First-principles data

At the r2SCAN shifted to the HSE06 gap level, Li2NpO4 (Pnma, orthorhombic) shows a RI (long-wavelength limit) of 2.03, a high-frequency dielectric constant of 4.13, an index of refraction n for 589 nm light of 2.09, a long-wavelength Δn of 0.017, an optical anisotropy Δn (589 nm) of 0.004 and an Abbe value of 26.
According to r2SCAN shifted to the HSE06 gap, SrCa2WO6 (R3, rhombohedral) has a RI (long-wavelength limit) of 1.95, a high-frequency dielectric constant of 3.81, an index of refraction n for 589 nm light of 2.00, a long-wavelength Δn of 0.024, an optical anisotropy Δn (589 nm) of 0.025 and an Abbe value of 30.